Calculated properties

C₁₈H₁₈O₆Zn in No. 5; r2SCAN+rVV10 shifted to the HSE06 gap; threshold energy for direct absorption of 1 per micrometer 3.88 eV; calculated E_onset − Eg 0.24 eV; threshold energy for direct absorption of 10 per micrometer 3.89 eV; direct absorption coefficient at 589 nm 0.00 per μm; ideal solar conversion efficiency of a 0.5 micron thick PV cell without phonon-assisted absorption 0.1 %
C2H3CuN4S in P21/c; r2SCAN+rVV10 shifted to the HSE06 gap; threshold energy for direct absorption of 1 per micrometer 3.77 eV; calculated E_onset − Eg 0.15 eV; threshold energy for direct absorption of 10 per micrometer 3.87 eV; direct absorption coefficient at 589 nm 0.00 per μm; ideal solar conversion efficiency of a 0.5 micron thick PV cell without phonon-assisted absorption 0.4 %
EuI₂·2H₂O in No. 15; r2SCAN shifted to the HSE06 gap; threshold energy for direct absorption of 1 per micrometer 4.04 eV; calculated E_onset − Eg 0.50 eV; threshold energy for direct absorption of 10 per micrometer 4.47 eV; direct absorption coefficient at 589 nm 0.00 per μm; ideal solar conversion efficiency of a 0.5 micron thick PV cell without phonon-assisted absorption 0.0 %
GaC₄N₂H₄Cl₃ in No. 15; r2SCAN+rVV10 shifted to the HSE06 gap; threshold energy for direct absorption of 1 per micrometer 4.54 eV; calculated E_onset − Eg 0.03 eV; threshold energy for direct absorption of 10 per micrometer 4.70 eV; direct absorption coefficient at 589 nm 0.00 per μm; ideal solar conversion efficiency of a 0.5 micron thick PV cell without phonon-assisted absorption 0.0 %
FrU(PO4)2 in P-3m1; r2SCAN+U shifted to the HSE06 gap; threshold energy for direct absorption of 1 per micrometer 4.32 eV; calculated E_onset − Eg 0.31 eV; threshold energy for direct absorption of 10 per micrometer 4.50 eV; direct absorption coefficient at 589 nm 0.00 per μm; ideal solar conversion efficiency of a 0.5 micron thick PV cell without phonon-assisted absorption 0.0 %
HfRbCsO₃ in No. 15; r2SCAN shifted to the HSE06 gap; threshold energy for direct absorption of 1 per micrometer 5.38 eV; calculated E_onset − Eg 0.53 eV; threshold energy for direct absorption of 10 per micrometer 6.38 eV; direct absorption coefficient at 589 nm 0.00 per μm; ideal solar conversion efficiency of a 0.5 micron thick PV cell without phonon-assisted absorption 0.0 %
C4H12AlN in P21/c; r2SCAN+rVV10 shifted to the HSE06 gap; threshold energy for direct absorption of 1 per micrometer 6.69 eV; calculated E_onset − Eg 0.19 eV; threshold energy for direct absorption of 10 per micrometer 7.14 eV; direct absorption coefficient at 589 nm 0.00 per μm; ideal solar conversion efficiency of a 0.5 micron thick PV cell without phonon-assisted absorption 0.0 %
C₁₀H₂₄Br₃HgN in No. 2; r2SCAN+rVV10 shifted to the HSE06 gap; threshold energy for direct absorption of 1 per micrometer 3.98 eV; calculated E_onset − Eg 0.00 eV; threshold energy for direct absorption of 10 per micrometer 4.21 eV; direct absorption coefficient at 589 nm 0.00 per μm; ideal solar conversion efficiency of a 0.5 micron thick PV cell without phonon-assisted absorption 0.0 %
C₉H₁₃Cl₂CuN₃ in No. 2; r2SCAN+rVV10 shifted to the HSE06 gap; threshold energy for direct absorption of 1 per micrometer 3.28 eV; calculated E_onset − Eg 0.06 eV; threshold energy for direct absorption of 10 per micrometer 4.05 eV; direct absorption coefficient at 589 nm 0.00 per μm; ideal solar conversion efficiency of a 0.5 micron thick PV cell without phonon-assisted absorption 1.6 %
corundum-type Nb₂Co₄O₉; r2SCAN+U shifted to the HSE06 gap; threshold energy for direct absorption of 1 per micrometer 3.53 eV; calculated E_onset − Eg 0.04 eV; threshold energy for direct absorption of 10 per micrometer 4.19 eV; direct absorption coefficient at 589 nm 0.00 per μm; ideal solar conversion efficiency of a 0.5 micron thick PV cell without phonon-assisted absorption 1.2 %
BaSc₂Se₄O₁₂ in No. 2; r2SCAN shifted to the HSE06 gap; threshold energy for direct absorption of 1 per micrometer 5.69 eV; calculated E_onset − Eg 0.05 eV; threshold energy for direct absorption of 10 per micrometer 5.92 eV; direct absorption coefficient at 589 nm 0.00 per μm; ideal solar conversion efficiency of a 0.5 micron thick PV cell without phonon-assisted absorption 0.0 %
BaTiPoO6 in P-31c; r2SCAN shifted to the HSE06 gap; threshold energy for direct absorption of 1 per micrometer 3.03 eV; calculated E_onset − Eg 0.21 eV; threshold energy for direct absorption of 10 per micrometer 3.63 eV; direct absorption coefficient at 589 nm 0.00 per μm; ideal solar conversion efficiency of a 0.5 micron thick PV cell without phonon-assisted absorption 4.3 %
CeNaKCl₆ in No. 163; r2SCAN+rVV10 shifted to the HSE06 gap; threshold energy for direct absorption of 1 per micrometer 3.46 eV; calculated E_onset − Eg 0.15 eV; threshold energy for direct absorption of 10 per micrometer 3.49 eV; direct absorption coefficient at 589 nm 0.00 per μm; ideal solar conversion efficiency of a 0.5 micron thick PV cell without phonon-assisted absorption 1.5 %
HgCuRbF₆ in No. 74; r2SCAN shifted to the HSE06 gap; threshold energy for direct absorption of 1 per micrometer 3.21 eV; calculated E_onset − Eg 0.34 eV; threshold energy for direct absorption of 10 per micrometer 3.91 eV; direct absorption coefficient at 589 nm 0.00 per μm; ideal solar conversion efficiency of a 0.5 micron thick PV cell without phonon-assisted absorption 3.0 %
C₁₁H₁₃NO₄ in No. 2; r2SCAN+rVV10 shifted to the HSE06 gap; threshold energy for direct absorption of 1 per micrometer 4.05 eV; calculated E_onset − Eg 0.16 eV; threshold energy for direct absorption of 10 per micrometer 4.15 eV; direct absorption coefficient at 589 nm 0.00 per μm; ideal solar conversion efficiency of a 0.5 micron thick PV cell without phonon-assisted absorption 0.0 %
monoclinic iron(III) niobate in No. 13; r2SCAN+U shifted to the HSE06 gap; threshold energy for direct absorption of 1 per micrometer 3.67 eV; calculated E_onset − Eg 0.11 eV; threshold energy for direct absorption of 10 per micrometer 3.90 eV; direct absorption coefficient at 589 nm 0.00 per μm; ideal solar conversion efficiency of a 0.5 micron thick PV cell without phonon-assisted absorption 0.6 %
RbEu2Br5 in I4/mcm; r2SCAN+rVV10 shifted to the HSE06 gap; threshold energy for direct absorption of 1 per micrometer 3.29 eV; calculated E_onset − Eg 0.02 eV; threshold energy for direct absorption of 10 per micrometer 3.91 eV; direct absorption coefficient at 589 nm 0.00 per μm; ideal solar conversion efficiency of a 0.5 micron thick PV cell without phonon-assisted absorption 2.3 %
C₁₂H₁₀N₂O₃ in No. 2; r2SCAN+rVV10 shifted to the HSE06 gap; threshold energy for direct absorption of 1 per micrometer 3.09 eV; calculated E_onset − Eg 0.13 eV; threshold energy for direct absorption of 10 per micrometer 3.97 eV; direct absorption coefficient at 589 nm 0.00 per μm; ideal solar conversion efficiency of a 0.5 micron thick PV cell without phonon-assisted absorption 3.0 %
Rb2NaInBr6 in I4/m; r2SCAN+rVV10 shifted to the HSE06 gap; threshold energy for direct absorption of 1 per micrometer 3.72 eV; calculated E_onset − Eg 0.21 eV; threshold energy for direct absorption of 10 per micrometer 4.26 eV; direct absorption coefficient at 589 nm 0.00 per μm; ideal solar conversion efficiency of a 0.5 micron thick PV cell without phonon-assisted absorption 0.5 %
Lu(IO3)F2 in C2; r2SCAN shifted to the HSE06 gap; threshold energy for direct absorption of 1 per micrometer 5.42 eV; calculated E_onset − Eg 0.05 eV; threshold energy for direct absorption of 10 per micrometer 5.79 eV; direct absorption coefficient at 589 nm 0.00 per μm; ideal solar conversion efficiency of a 0.5 micron thick PV cell without phonon-assisted absorption 0.0 %
MnMg₃₀BaO₃₂ in No. 123; r2SCAN+U shifted to the HSE06 gap; threshold energy for direct absorption of 1 per micrometer 5.90 eV; calculated E_onset − Eg 1.91 eV; threshold energy for direct absorption of 10 per micrometer 6.54 eV; direct absorption coefficient at 589 nm 0.00 per μm; ideal solar conversion efficiency of a 0.5 micron thick PV cell without phonon-assisted absorption 0.0 %
LiTlNpBr5 in C2/c; r2SCAN+rVV10 shifted to the HSE06 gap; threshold energy for direct absorption of 1 per micrometer 3.77 eV; calculated E_onset − Eg 0.23 eV; threshold energy for direct absorption of 10 per micrometer 4.94 eV; direct absorption coefficient at 589 nm 0.00 per μm; ideal solar conversion efficiency of a 0.5 micron thick PV cell without phonon-assisted absorption 0.4 %
USr₂Rb₂O₆ in No. 12; r2SCAN shifted to the HSE06 gap with spin–orbit coupling; threshold energy for direct absorption of 1 per micrometer 4.40 eV; calculated E_onset − Eg 0.51 eV; threshold energy for direct absorption of 10 per micrometer 5.36 eV; direct absorption coefficient at 589 nm 0.00 per μm; ideal solar conversion efficiency of a 0.5 micron thick PV cell without phonon-assisted absorption 0.0 %
TiZnRb₂S₄ in No. 70; r2SCAN+rVV10 shifted to the HSE06 gap; threshold energy for direct absorption of 1 per micrometer 3.68 eV; calculated E_onset − Eg 0.22 eV; threshold energy for direct absorption of 10 per micrometer 3.93 eV; direct absorption coefficient at 589 nm 0.00 per μm; ideal solar conversion efficiency of a 0.5 micron thick PV cell without phonon-assisted absorption 0.8 %
ordered Sr₀.₅Ca₀.₅UO₄ in No. 166; r2SCAN shifted to the HSE06 gap; threshold energy for direct absorption of 1 per micrometer 4.01 eV; calculated E_onset − Eg 0.34 eV; threshold energy for direct absorption of 10 per micrometer 4.02 eV; direct absorption coefficient at 589 nm 0.00 per μm; ideal solar conversion efficiency of a 0.5 micron thick PV cell without phonon-assisted absorption 0.0 %
NpCdF₆ in No. 148; r2SCAN shifted to the HSE06 gap; threshold energy for direct absorption of 1 per micrometer 4.43 eV; calculated E_onset − Eg 0.18 eV; threshold energy for direct absorption of 10 per micrometer 7.47 eV; direct absorption coefficient at 589 nm 0.00 per μm; ideal solar conversion efficiency of a 0.5 micron thick PV cell without phonon-assisted absorption 0.0 %
RbSrGeCl5 in C2/c; r2SCAN+rVV10 shifted to the HSE06 gap; threshold energy for direct absorption of 1 per micrometer 4.91 eV; calculated E_onset − Eg 0.03 eV; threshold energy for direct absorption of 10 per micrometer 4.99 eV; direct absorption coefficient at 589 nm 0.00 per μm; ideal solar conversion efficiency of a 0.5 micron thick PV cell without phonon-assisted absorption 0.0 %
C₁₂H₁₀CuN₂O₈ in No. 2; r2SCAN+rVV10 shifted to the HSE06 gap; threshold energy for direct absorption of 1 per micrometer 3.17 eV; calculated E_onset − Eg 0.21 eV; threshold energy for direct absorption of 10 per micrometer 3.57 eV; direct absorption coefficient at 589 nm 0.00 per μm; ideal solar conversion efficiency of a 0.5 micron thick PV cell without phonon-assisted absorption 2.2 %
NpY₂Cs₂S₆ in No. 12; r2SCAN+rVV10 shifted to the HSE06 gap; threshold energy for direct absorption of 1 per micrometer 3.23 eV; calculated E_onset − Eg 0.19 eV; threshold energy for direct absorption of 10 per micrometer 4.00 eV; direct absorption coefficient at 589 nm 0.00 per μm; ideal solar conversion efficiency of a 0.5 micron thick PV cell without phonon-assisted absorption 1.5 %
rubidium tellurite in No. 147; r2SCAN shifted to the HSE06 gap; threshold energy for direct absorption of 1 per micrometer 4.96 eV; calculated E_onset − Eg 0.18 eV; threshold energy for direct absorption of 10 per micrometer 5.10 eV; direct absorption coefficient at 589 nm 0.00 per μm; ideal solar conversion efficiency of a 0.5 micron thick PV cell without phonon-assisted absorption 0.0 %
C8N2F4 in P212121; r2SCAN+rVV10 shifted to the HSE06 gap; threshold energy for direct absorption of 1 per micrometer 4.21 eV; calculated E_onset − Eg 0.00 eV; threshold energy for direct absorption of 10 per micrometer 4.23 eV; direct absorption coefficient at 589 nm 0.00 per μm; ideal solar conversion efficiency of a 0.5 micron thick PV cell without phonon-assisted absorption 0.0 %
Na4Pa3UN8 in R-3m; r2SCAN shifted to the HSE06 gap; threshold energy for direct absorption of 1 per micrometer 3.15 eV; calculated E_onset − Eg 0.02 eV; threshold energy for direct absorption of 10 per micrometer 4.78 eV; direct absorption coefficient at 589 nm 0.00 per μm; ideal solar conversion efficiency of a 0.5 micron thick PV cell without phonon-assisted absorption 2.8 %